At the r²SCAN level, Ca3GeSi2O9 (space group P-1, No. 2) shows an εs of 7.
According to r²SCAN, Li2PdF6 (space group P4_2/mnm, No. 136) has an εs of 6.
At the r²SCAN level, ordered In0.5Al0.5P (space group P-4m2, No. 115) shows an εs of 11.
According to r2SCAN and r2SCAN+rVV10, Ag2ScAlTe4 (space group I-4, No. 82) has an εs of 10.
At the r²SCAN level, defect chalcopyrite HgGa2S4 (space group I-4) shows an εs of 11.
At the r²SCAN level, In2SnTeO8 (space group Cmmm, No. 65) shows an εs of 12.
According to r2SCAN+U and HSE06, Mn3SiO4F2 (space group Pnma, No. 62) has an εs of 9.
According to r²SCAN, InBS2 (space group R-3m, No. 166) has an εs of 26.